free-standing (011) slab of monoclinic (P21/c) ZrO2 with 16 cation layers, bare | r2SCAN+rVV10 (remark: not checked against measurements; the k-mesh can miss a band edge) | ionisation potential averaged over the two faces 6.30 eV | electron affinity E_vac − EC (avg. of both sides) 2.13 eV | calculated band gap (counting any surface states) 4.17 eV
unsupported (110) nanosheet comprising 8 cationic layers of orthorhombic Pca21-HfO2, polar axis c, with 3 × (O replaced by NH) on each face per 36 Å² cell | HSE06 on r2SCAN+rVV10 geometries (remark: this method missed its lab check; sensitive to the arrangement of H; the k-mesh can miss a band edge) | ionisation energy from the bulk band edge (mean of both faces) 6.87 eV